Computed values

GGA-PBEsol predicts that Cd6SeS5 in P-62m (remark: without LO-TO splitting) has an ω_max(Γ) of 249 cm-1. GGA-PBEsol gives Ag2CaSnCl6 in R3 (on the lattice of Ag2PbSnCl6) (remark: without LO-TO splitting) an ω_max(Γ) of 220 cm-1. PET-OMat-S (machine-learned potential) predicts that V4S3O3 in C2 (remark: without LO-TO splitting) has an ω_max(Γ) of 591 cm-1. MACE-MPA-0 (machine-learned potential) predicts that HfSn2 in Cmcm (-1.5% biaxial strain in the (001) plane) (remark: without LO-TO splitting) has an ω_max(Γ) of 179 cm-1. GGA-PBEsol gives LiZn2InO4 in I-42m (remark: without LO-TO splitting) an ω_max(Γ) of 566 cm-1. r²SCAN gives yttrium pyrogermanate in C2/m (+2% biaxial strain in the (001) plane, other dimensions held) (remark: without LO-TO splitting) an ω_max(Γ) of 928 cm-1. SevenNet-l3i5 (machine-learned potential) gives AgTl2TaO4 in Cm (remark: without LO-TO splitting) an ω_max(Γ) of 788 cm-1. rVV10 predicts that TiPt2SSe5 in P3m1 (remark: without LO-TO splitting) has an ω_max(Γ) of 300 cm-1. PET-OMat-S+D3(BJ) (machine-learned potential) predicts that InGa3Te2Se2 in R3m (+0.5% biaxial strain in the (0001) plane) (remark: without LO-TO splitting) has an ω_max(Γ) of 278 cm-1. GGA-PBEsol predicts that CsBeSb in P-6m2 (remark: without LO-TO splitting) has an ω_max(Γ) of 487 cm-1. PET-OMat-S (machine-learned potential) predicts that Ti6AlSi in P-6m2 (remark: without LO-TO splitting) has an ω_max(Γ) of 355 cm-1. r²SCAN predicts that B3P2Sb in Imm2 (remark: without LO-TO splitting) has an ω_max(Γ) of 790 cm-1. r²SCAN predicts that CaNiAuSi2 in I-4m2 (remark: without LO-TO splitting) has an ω_max(Γ) of 400 cm-1. r²SCAN gives ordered Mg0.4Hg0.6Se0.6Te0.4 in R3m (-1.5% biaxial strain in the (0001) plane) (remark: without LO-TO splitting) an ω_max(Γ) of 312 cm-1. GGA-PBEsol gives ScPd2Ga in P4/mmm (remark: without LO-TO splitting) an ω_max(Γ) of 267 cm-1. PBEsol+D3(BJ)+U gives ordered BeMgSe1.5Te0.5 in R3m (remark: without LO-TO splitting) an ω_max(Γ) of 559 cm-1. GGA-PBEsol gives ordered In0.25Ga0.5Al0.25As in Pmm2 (remark: without LO-TO splitting) an ω_max(Γ) of 364 cm-1. r²SCAN gives rhombohedral BiFeO3 in R3c (-1% biaxial strain in the (0001) plane) (remark: without LO-TO splitting) an ω_max(Γ) of 642 cm-1. Experiment gives unstrained BiFeO3 (rhombohedral R3c) a highest zone-centre phonon of 525 cm⁻¹ (bulk sample, E mode, Raman spectroscopy). r²SCAN gives L12 PtPd3 (-3% biaxial strain in the (001) plane) (remark: without LO-TO splitting) an ω_max(Γ) of 230 cm-1. HSE gives CsCl2 in C2/m (on the lattice of CsBr2) (remark: without LO-TO splitting) an ω_max(Γ) of 463 cm-1. GGA-PBEsol gives MgCd2S2Te in P3m1 (remark: without LO-TO splitting) an ω_max(Γ) of 297 cm-1. PET-MAD-S 1.6 (machine-learned potential) gives B5N3P2 in Imm2 (remark: without LO-TO splitting) an ω_max(Γ) of 1056 cm-1. PET-MAD-S 1.6 (machine-learned potential) predicts that Ga3AlNAs3 in Pmm2 (on the lattice of Ga3AlNP3) (remark: without LO-TO splitting) has an ω_max(Γ) of 515 cm-1. PET-OMat-S (machine-learned potential) predicts that ZrTiPt in P4/nmm (remark: without LO-TO splitting) has an ω_max(Γ) of 282 cm-1. DFT-LDA predicts that MgAuIn in F-43m (remark: without LO-TO splitting) has an ω_max(Γ) of 213 cm-1. r²SCAN gives In3Ga4P6As in R3m (-1.5% biaxial strain in the (0001) plane) (remark: without LO-TO splitting) an ω_max(Γ) of 387 cm-1. r²SCAN gives SrZrPd2 in P4/mmm (-1.5% biaxial strain in the (001) plane) (remark: doubtful: the k-mesh, or the interpolation on it, may be too coarse; without LO-TO splitting) an ω_max(Γ) of 179 cm-1. PET-OMAD-S (machine-learned potential) predicts that In3TiRh4 in P4/mmm (remark: without LO-TO splitting) has an ω_max(Γ) of 232 cm-1. GGA-PBEsol gives ordered BeZn0.5Hg0.5S2 in P-42m (+1% biaxial strain in the (001) plane, other dimensions held) (remark: without LO-TO splitting) an ω_max(Γ) of 526 cm-1. SevenNet-0+D3(BJ) (machine-learned potential) predicts that Sr2CAs2ClBr in Cm (-1.5% uniaxial strain along [010], other dimensions held) (remark: doubtful: it relaxed to a cell whose proportions differ from the given one's by over 8%; without LO-TO splitting) has an ω_max(Γ) of 1064 cm-1. EAM (force field) predicts that Ti2TaMo3 in Cmmm (+2% uniaxial strain along [100], other dimensions held) (remark: without LO-TO splitting) has an ω_max(Γ) of 265 cm-1. r²SCAN gives RbCa2Cl5 in Immm (at 6 GPa) (remark: without LO-TO splitting) an ω_max(Γ) of 321 cm-1.